Relaxed structures from a DFT study of the aqueous cleavage of the Ge-H bond of GeH(GeH3)2-H (a cluster model of germanium) by NH2O⁻; 3 further explicit waters

They can include metastable forms and fragments. Learned potentials proposed many of the starting structures.

An intermediate (3 Ge, 16 H, 1 N and 4 O atoms, charge -1, singlet), relaxed in B3LYP-D4 in a continuum of water:
24
pbc="F F F"
Ge 3.241 1.594 -1
Ge 0.804 1.362 -0.304
Ge 1.086 -0.612 1.103
H 0.679 2.731 0.411
O -1.422 1.299 0.133
N -1.793 1.624 1.47
O -0.291 -1.775 -2.309
O -2.79 -2.544 1.603
O -2.439 -0.96 -0.564
H 3.838 0.35 -1.731
H 3.533 2.767 -1.99
H 4.246 1.846 0.168
H 0.228 1.204 -1.735
H 2.28 -0.42 2.069
H -0.144 -0.995 1.954
H 1.433 -1.832 0.217
H -1.371 2.538 1.678
H -1.301 0.97 2.093
H 0.373 -2.092 -1.675
H -0.003 -0.869 -2.509
H -2.664 -1.969 0.8
H -3.713 -2.833 1.555
H -2.051 -0.057 -0.267
H -1.76 -1.322 -1.168

A reactant or product on its own (8 H, 1 N and 4 O atoms, charge -1, singlet), relaxed in B3LYP-D4 in a continuum of water:
13
pbc="F F F"
N 0.253 1.327 -1.426
O 0.202 0.06 -2.082
O -0.326 -1.71 -0.341
O 0.233 1.518 1.397
O -0.278 -1.124 2.139
H 1.124 1.768 -1.738
H -0.498 1.895 -1.832
H -0.026 -0.641 -1.346
H -1.17 -2.125 -0.572
H 0.077 0.606 1.735
H 0.227 1.413 0.408
H -0.303 -1.402 1.139
H 0.485 -1.585 2.517
